First-principles data

formula  case  method  remark  initial-state oxygen 1s core-electron binding energy minus its mean value in the film without defects [eV]  initial-state O 1s core-level binding energy shift relative to the same atom in the defect-free structure [eV]
amorphous multicomponent oxide with In, Ga and Zn cations in a mole ratio of 4:1:1  O atom (bonded to 2 In and 1 Ga; 3.92 Å from the defect) at an O vacancy (charge 0; the missing O was bonded to 4 In; nearest metals In at 1.8 Å, In at 2.0 Å, In at 2.4 Å, In at 2.7 Å and In at 3.6 Å)  r²SCAN  not checked against measurements; a learned potential made the glass; it may ionize in a larger cell; with the core hole its sign may differ  -0.20  0.04
amorphous multicomponent oxide with In, Ga and Zn cations in a mole ratio of 1:4:1  O atom (bonded to 4 Ga; 2.59 Å from the defect) at an O vacancy holding two H (charge +2; as one H on metal and a hydroxyl; the missing O was bonded to 2 Ga and 1 Zn; nearest metals Ga at 1.8 Å, Ga at 1.9 Å, Zn at 2.6 Å, Ga at 2.9 Å and Ga at 3.7 Å)  r²SCAN  not checked against measurements; a learned potential made the glass; without the cell's charged background, about 0.2 eV higher per unit of positive charge; with the core hole its sign may differ  1.03  0.25
amorphous In-Ga-Zn oxide (In:Ga:Zn = 1:1:2)  O atom (bonded to 2 Ga and 1 Zn; 2.49 Å from the defect) at an O vacancy with one H 3.1 Å away (charge -1; as H on metal; the missing O was bonded to 2 Ga and 1 Zn; the metals nearest to the vacant site are In at 1.8 Å, Zn at 2.1 Å, Ga at 2.7 Å, In at 3.0 Å and Ga at 3.1 Å)  r²SCAN  not checked against measurements; a learned potential made the glass; it may ionize in a larger cell; metals trap two of the electrons, and in HSE06 such forms are almost never as stable as charge +1; without the cell's charged background, about 0.2 eV higher per unit of positive charge; with the core hole its sign may differ  0.20  -0.11
amorphous In-Ga oxide (In:Ga = 1:1)  O atom (bonded to 4 In; 2.73 Å from the defect) at an O vacancy with one H 2.5 Å away (charge -1; as H on metal; the missing O was bonded to 3 In; the metals nearest to the vacant site are In at 1.6 Å, In at 1.9 Å, In at 2.2 Å, Ga at 3.2 Å and In at 3.5 Å)  r²SCAN  not checked against measurements; a learned potential made the glass; metals trap two of the electrons, and in HSE06 such forms are almost never as stable as charge +1; without the cell's charged background, about 0.2 eV higher per unit of positive charge; with the core hole its sign may differ  -0.27  -0.20
amorphous Ga-Zn oxide (Ga:Zn = 2:1)  O atom (bonded to 2 Ga and 1 Zn; 2.90 Å from the defect) at interstitial H (charge -1; as H on metal; nearest metals Zn at 1.7 Å, Zn at 1.7 Å, Ga at 2.5 Å, Ga at 3.1 Å and Ga at 3.3 Å)  r²SCAN  not checked against measurements; a learned potential made the glass; usually not the lowest form at this charge; includes a lasting rearrangement of the glass; without the cell's charged background, about 0.2 eV higher per unit of positive charge; with the core hole its sign may differ  0.03  -0.21
amorphous multicomponent oxide with In, Ga and Zn cations in a mole ratio of 3:2:1  O atom (bonded to 1 In, 1 Ga and 1 Zn; 3.19 Å from the defect) at an O vacancy (charge 0; the missing O was bonded to 4 In; nearest metals In at 1.7 Å, In at 2.1 Å, In at 2.1 Å, In at 2.3 Å and Ga at 3.3 Å)  r²SCAN  not checked against measurements; a learned potential made the glass; with the core hole its sign may differ  0.60  0.25
amorphous multicomponent oxide with In, Ga and Zn cations in a mole ratio of 1:2:1  O atom (bonded to 3 Ga; 2.76 Å from the defect) at an O vacancy holding one H (charge +1; as H on metal; the missing O was bonded to 2 Ga and 1 Zn; nearest metals Ga at 1.6 Å, Zn at 2.6 Å, Ga at 2.7 Å, Ga at 2.9 Å and Ga at 3.1 Å)  r²SCAN  not checked against measurements; a learned potential made the glass; without the cell's charged background, about 0.2 eV higher per unit of positive charge; with the core hole its sign may differ  0.42  0.14
In2O3 (amorphous)  O atom (bonded to 3 In; 3.68 Å from the defect) at interstitial H (charge -1; as a hydroxyl; nearest metals In at 2.6 Å, In at 2.7 Å, In at 2.7 Å, In at 2.9 Å and In at 3.5 Å)  r²SCAN  not checked against measurements; a learned potential made the glass; it may ionize in a larger cell; metals trap two of the electrons, and in HSE06 such forms are almost never as stable as charge +1; includes a lasting rearrangement of the glass; without the cell's charged background, about 0.2 eV higher per unit of positive charge; with the core hole its sign may differ  -0.35  -0.10
amorphous In-Zn oxide (In:Zn = 2:1)  O atom (bonded to 4 In; 3.21 Å from the defect) at an O vacancy with one H 3.8 Å away (charge -1; as H on metal; the missing O was bonded to 3 In and 1 Zn; the metals nearest to the vacant site are Zn at 1.8 Å, In at 1.8 Å, In at 2.2 Å, Zn at 2.9 Å and In at 3.2 Å)  r²SCAN  not checked against measurements; a learned potential made the glass; it may ionize in a larger cell; metals trap two of the electrons, and in HSE06 such forms are almost never as stable as charge +1; without the cell's charged background, about 0.2 eV higher per unit of positive charge; with the core hole its sign may differ  -0.07  0.12
amorphous multicomponent oxide with In, Ga and Zn cations in a mole ratio of 2:3:1  O atom (bonded to 1 In and 2 Ga; 2.85 Å from the defect) at interstitial H (charge -1; as a hydroxyl; nearest metals Ga at 2.4 Å, Ga at 2.8 Å, Zn at 2.8 Å, In at 2.9 Å and In at 3.1 Å)  r²SCAN  not checked against measurements; a learned potential made the glass; it may ionize in a larger cell; metals trap two of the electrons, and in HSE06 such forms are almost never as stable as charge +1; includes a lasting rearrangement of the glass; without the cell's charged background, about 0.2 eV higher per unit of positive charge; with the core hole its sign may differ  0.37  0.20
amorphous oxide of In and Ga in the atomic ratio 2:1  O atom (bonded to 3 In and 1 Ga; 3.38 Å from the defect) at an O vacancy (charge +2; the missing O was bonded to 4 In; nearest metals In at 2.1 Å, In at 2.2 Å, In at 2.4 Å, In at 2.7 Å and In at 3.2 Å)  r²SCAN  not checked against measurements; a learned potential made the glass; without the cell's charged background, about 0.2 eV higher per unit of positive charge; with the core hole its sign may differ  0.54  -0.07
amorphous oxide of In and Ga in the atomic ratio 1:2  O atom (bonded to 3 Ga; to 1 In and 3 Ga without the defect; 2.57 Å from the defect) at interstitial H (charge -1; as H on metal; nearest metals In at 1.8 Å, In at 2.0 Å, Ga at 2.7 Å, Ga at 2.9 Å and Ga at 3.0 Å)  r²SCAN  not checked against measurements; a learned potential made the glass; usually not the lowest form at this charge; without the cell's charged background, about 0.2 eV higher per unit of positive charge; with the core hole its sign may differ  0.57  -0.08
amorphous In-Ga-Zn oxide (In:Ga:Zn = 2:1:1)  O atom (bonded to 2 In and 2 Zn; 3.47 Å from the defect) at an O vacancy holding two H (charge 0; as two H on metals; the missing O was bonded to 3 In; nearest metals In at 1.9 Å, In at 2.1 Å, In at 2.3 Å, In at 3.1 Å and Ga at 3.4 Å)  r²SCAN  not checked against measurements; a learned potential made the glass; with the core hole its sign may differ  0.39  -0.16
InGaZnO4 (amorphous)  O atom (bonded to 3 Ga; 3.98 Å from the defect) at an O vacancy with one H 2.7 Å away (charge -1; as H on metal; the missing O was bonded to 1 In and 2 Zn; the metals nearest to the vacant site are Zn at 1.2 Å, Zn at 1.8 Å, In at 2.3 Å, Ga at 2.9 Å and Ga at 2.9 Å)  r²SCAN  not checked against measurements; a learned potential made the glass; metals trap two of the electrons, and in HSE06 such forms are almost never as stable as charge +1; without the cell's charged background, about 0.2 eV higher per unit of positive charge; with the core hole its sign may differ  0.88  -0.02
amorphous multicomponent oxide with In, Ga and Zn cations in a mole ratio of 1:3:2  O atom (bonded to 2 Ga and 2 Zn; 3.63 Å from the defect) at interstitial H (charge +1; as a hydroxyl; nearest metals Ga at 2.5 Å, Ga at 2.5 Å, Ga at 3.3 Å, Zn at 3.4 Å and Ga at 3.5 Å)  r²SCAN  not checked against measurements; a learned potential made the glass; without the cell's charged background, about 0.2 eV higher per unit of positive charge; with the core hole its sign may differ  1.01  0.07
amorphous In-Ga-Zn oxide (In:Ga:Zn = 3:1:1)  O atom (bonded to 2 In and 1 Zn; to 2 In and 2 Zn without the defect; 3.00 Å from the defect) at an O vacancy holding one H (charge -1; as H on metal; the missing O was bonded to 2 In and 2 Zn; nearest metals Zn at 1.7 Å, In at 2.2 Å, Zn at 2.3 Å, In at 2.6 Å and Zn at 3.7 Å)  r²SCAN  not checked against measurements; a learned potential made the glass; it may ionize in a larger cell; metals trap two of the electrons, and in HSE06 such forms are almost never as stable as charge +1; without the cell's charged background, about 0.2 eV higher per unit of positive charge; with the core hole its sign may differ  -0.55  -0.79
amorphous oxide of Ga and Zn in the atomic ratio 1:2  O atom (bonded to 1 Ga and 2 Zn; 3.29 Å from the defect) at an O vacancy with one H 3.9 Å away (charge -1; as H on metal; the missing O was bonded to 4 Zn; the metals nearest to the vacant site are Zn at 1.6 Å, Zn at 1.8 Å, Zn at 1.9 Å, Zn at 2.1 Å and Zn at 2.9 Å)  r²SCAN  not checked against measurements; a learned potential made the glass; it may ionize in a larger cell; metals trap two of the electrons, and in HSE06 such forms are almost never as stable as charge +1; without the cell's charged background, about 0.2 eV higher per unit of positive charge; with the core hole its sign may differ  -0.13  -0.16
amorphous multicomponent oxide with In, Ga and Zn cations in a mole ratio of 5:1:6  O atom (bonded to 1 In and 3 Zn; 3.94 Å from the defect) at interstitial H (charge -1; as H on metal; nearest metals Zn at 1.6 Å, In at 2.0 Å, Zn at 2.4 Å, Zn at 2.6 Å and Zn at 3.2 Å)  r²SCAN  not checked against measurements; a learned potential made the glass; usually not the lowest form at this charge; includes a lasting rearrangement of the glass; without the cell's charged background, about 0.2 eV higher per unit of positive charge; with the core hole its sign may differ  -0.28  -0.03
amorphous oxide of Ga and Zn in the atomic ratio 1:5  O atom (bonded to 1 Ga and 3 Zn; 3.86 Å from the defect) at an O vacancy holding two H (charge 0; as two H on metals; the missing O was bonded to 1 Ga and 3 Zn; nearest metals Zn at 1.6 Å, Ga at 2.0 Å, Zn at 2.2 Å, Zn at 2.3 Å and Ga at 3.3 Å)  r²SCAN  not checked against measurements; a learned potential made the glass; with the core hole its sign may differ  0.32  -0.05
amorphous oxide of In and Ga in the atomic ratio 1:5  O atom (bonded to 3 Ga; 2.48 Å from the defect) at an O vacancy holding two H (charge 0; as two H on metals; the missing O was bonded to 1 In and 2 Ga; nearest metals Ga at 1.6 Å, Ga at 2.1 Å, In at 2.4 Å, Ga at 3.2 Å and Ga at 3.6 Å)  r²SCAN  not checked against measurements; a learned potential made the glass; with the core hole its sign may differ  0.31  0.04
amorphous multicomponent oxide with In, Ga and Zn cations in a mole ratio of 3:1:2  O atom (bonded to 3 In and 1 Ga; 3.72 Å from the defect) at an O vacancy holding two H (charge +2; as one H on metal and a hydroxyl; the missing O was bonded to 1 In and 2 Zn; nearest metals Zn at 1.9 Å, Zn at 2.0 Å, In at 2.1 Å, In at 3.3 Å and Ga at 3.4 Å)  r²SCAN  not checked against measurements; a learned potential made the glass; without the cell's charged background, about 0.2 eV higher per unit of positive charge; with the core hole its sign may differ  0.97  0.10
amorphous oxide of In and Zn in the atomic ratio 5:1  O atom (bonded to 2 In and 1 Zn; 3.74 Å from the defect) at an O vacancy (charge +2; the missing O was bonded to 3 In and 1 Zn; nearest metals In at 2.2 Å, In at 2.3 Å, Zn at 2.7 Å, In at 2.7 Å and In at 3.4 Å)  r²SCAN  not checked against measurements; a learned potential made the glass; without the cell's charged background, about 0.2 eV higher per unit of positive charge; with the core hole its sign may differ  -0.54  0.12
amorphous Ga-Zn oxide (Ga:Zn = 5:1)  O atom (of a hydroxyl; neighbours Ga at 1.92 Å (which has 5 O), Ga at 1.94 Å (4 O); H at 0.988 Å; 0.99 Å from the defect) at an O vacancy holding two H (charge +2; as one H on metal and a hydroxyl; the missing O was bonded to 3 Ga; nearest metals Ga at 1.9 Å, Ga at 2.0 Å, Ga at 2.1 Å, Zn at 3.0 Å and Ga at 3.1 Å)  r²SCAN  not checked against measurements; a learned potential made the glass; without the cell's charged background, about 0.2 eV higher per unit of positive charge; with the core hole its sign may differ  0.56  1.06
amorphous oxide of Ga and Zn in the atomic ratio 1:1  O atom (bonded to 2 Ga and 1 Zn; 2.76 Å from the defect) at interstitial H (charge -1; as H on metal; nearest metals Ga at 1.6 Å, Zn at 1.7 Å, Zn at 2.7 Å, Ga at 2.7 Å and Ga at 3.2 Å)  r²SCAN  not checked against measurements; a learned potential made the glass; usually not the lowest form at this charge; includes a lasting rearrangement of the glass; without the cell's charged background, about 0.2 eV higher per unit of positive charge; with the core hole its sign may differ  0.22  -0.16
amorphous multicomponent oxide with In, Ga and Zn cations in a mole ratio of 2:1:3  O atom (bonded to 1 In, 1 Ga and 1 Zn; 3.07 Å from the defect) at an O vacancy (charge +2; the missing O was bonded to 2 Ga and 2 Zn; nearest metals Ga at 2.1 Å, Zn at 2.2 Å, Zn at 2.4 Å, Ga at 2.4 Å and Zn at 3.2 Å)  r²SCAN  not checked against measurements; a learned potential made the glass; without the cell's charged background, about 0.2 eV higher per unit of positive charge; with the core hole its sign may differ  0.35  0.37
amorphous oxide of In and Ga in the atomic ratio 3:1  O atom (bonded to 3 In; 3.43 Å from the defect) at interstitial H (charge +1; as a hydroxyl; nearest metals In at 2.7 Å, In at 2.7 Å, In at 2.8 Å, In at 2.9 Å and In at 3.0 Å)  r²SCAN  not checked against measurements; a learned potential made the glass; includes a lasting rearrangement of the glass; without the cell's charged background, about 0.2 eV higher per unit of positive charge; with the core hole its sign may differ  -0.09  0.02
amorphous Ga2O3  O atom (of a hydroxyl; neighbours Ga at 1.88 Å (which has 4 O), Ga at 1.96 Å (6 O); H at 0.978 Å; 0.98 Å from the defect) at interstitial H (charge +1; as a hydroxyl; nearest metals Ga at 2.4 Å, Ga at 2.5 Å, Ga at 2.5 Å, Ga at 2.6 Å and Ga at 3.0 Å)  r²SCAN  not checked against measurements; a learned potential made the glass; without the cell's charged background, about 0.2 eV higher per unit of positive charge; with the core hole its sign may differ  0.75  1.37
amorphous oxide of In and Zn in the atomic ratio 1:1  O atom (bonded to 2 In and 1 Zn; 3.48 Å from the defect) at an O vacancy (charge 0; the missing O was bonded to 1 In and 3 Zn; nearest metals In at 1.5 Å, Zn at 1.9 Å, Zn at 2.2 Å, Zn at 2.9 Å and Zn at 3.3 Å)  r²SCAN  not checked against measurements; a learned potential made the glass; with the core hole its sign may differ  -0.49  0.15
amorphous oxide of In and Zn in the atomic ratio 1:3  O atom (bonded to 1 In and 3 Zn; 3.17 Å from the defect) at an O vacancy holding one H (charge -1; as H on metal; the missing O was bonded to 2 In and 2 Zn; nearest metals Zn at 2.1 Å, In at 2.2 Å, In at 2.3 Å, Zn at 2.8 Å and Zn at 3.0 Å)  r²SCAN  not checked against measurements; a learned potential made the glass; it may ionize in a larger cell; metals trap two of the electrons, and in HSE06 such forms are almost never as stable as charge +1; without the cell's charged background, about 0.2 eV higher per unit of positive charge; with the core hole its sign may differ  0.30  0.13
amorphous In-Ga-Zn oxide (In:Ga:Zn = 1:3:6)  O atom (neighbours Zn at 1.87 Å (which has 4 O), Zn at 1.90 Å (4 O), Zn at 1.93 Å (4 O); 2.41 Å from the defect) at an O vacancy holding one H (charge +1; as H on metal; the missing O was bonded to 1 Ga and 3 Zn; nearest metals Zn at 1.7 Å, Zn at 2.1 Å, Ga at 2.7 Å, Zn at 2.7 Å and Ga at 3.5 Å)  r²SCAN  not checked against measurements; a learned potential made the glass; without the cell's charged background, about 0.2 eV higher per unit of positive charge; with the core hole its sign may differ  -0.08  0.52